Simulation summary

With hybrid DFT (HSE06), we obtain for Ge6SSe3Te2 in P3m1 (biaxially strained by +3% in the (0001) plane, cell otherwise fixed) (remark: doubtful: two programs disagree under PBEsol) a ΔE vs. the undeformed cell of 15.66 meV atom⁻¹. Calculations on Br3ClGe4O4Zn2 in P1 (pressure: 8 GPa) with evGW0@r²SCAN yield a calculated Eg of 2.99 eV. Calculations on BaCu2P2Sn in P-3m1 with SevenNet-0 (machine-learned potential) yield an average volume per atom of 20.9 Å³/atom. With hybrid DFT (HSE06), we obtain for Ag3AlLa2 in Fmmm ([001]–[010] shear strain: +4.5%) a calculated Eg of 0.00 eV. Calculations on C2Se2SnTi3 in P3m1 with SevenNet-0 (machine-learned potential) yield an average volume per atom of 15.4 Å³/atom. Calculations on Co6NbNi3Ti2 in R3m with DFT (PBEsol) yield a density of states within about 0.4 eV of the Fermi energy of 1.124 states/eV per atom. Calculations on Pt2Se3Te3V in P31m with rev-vdW-DF2 yield an average volume per atom of 23.1 Å³/atom. Calculations on NbS (niobium monosulfide) in P-6m2 ((0001) biaxial strain, ε = +1.5%) with DFT (PBEsol) yield a calculated Eg of 0.00 eV. Calculations on V4InAlC2 in P-6m2 with WC (remark: doubtful: it includes the strain energy of another functional's geometry) yield an enthalpy of formation of -0.48 eV/atom. Calculations on F5GaZn in Immm (+3% uniaxial deformation along [100]) with SCAN0 yield a calculated direct band gap of 7.885 eV. With HSE03, we obtain for HfSi4TiZr4 in P4/m an average volume per atom of 18.0 Å³/atom. Calculations on NbRu4Al3 in P4/mmm with vdW-DF yield a density of states within about 0.4 eV of the Fermi energy of 0.555 states/eV per atom. Calculations on Ba2Cd2OSb2 in I4/mmm (constrained to the Ba2Sr2Sb2O lattice) with DFT (PBEsol) yield a density of states within about 0.2 eV of the Fermi energy of 0.291 states/eV per atom. With DFT (r2SCAN), we obtain for Au4In3Sb in I4/mmm a ρ_calc of 11.32 g/cm³, a mean NN distance of 2.831 Å, a cell parameter a of 5.683 Å, a lattice constant c of 11.39 Å and an avg. NN distance at the In site (6 neighbors) of 2.840 Å. With MS2, we obtain for CO2 (carbon dioxide) in Pa-3 (pressure: 1.5 GPa) an average electron effective mass of 0.70 m_e. Calculations on CsRbAgSb in P21/m with hybrid DFT (HSE06) yield an average volume per atom of 40.9 Å³/atom.